Simulation summary

IrPt2Zn4 in Cmmm by r2SCAN meta-GGA -> absorption of a small sphere in water (400 to 700 nm) 22 μm²/μm³, absorption of a small sphere in water (700 to 1350 nm) 4.4 μm²/μm³
V$_{4}$Ru$_{3}$Ir in Pmmm by r2SCAN meta-GGA -> site moments (Ir) 0.18 μB
CrF$_{5}$ in P2$_{1}$2$_{1}$2$_{1}$ by HSE06 hybrid DFT -> sizes of the largest moments within atomic spheres (Cr) 0.84 μB
HgZrF6 in Fm-3m by r2SCAN meta-GGA -> mean Bader basin volume (Hg) 18.5 Å³, mean Bader basin volume (Zr) 9.9 Å³, mean Bader basin volume (F) 17.0 Å³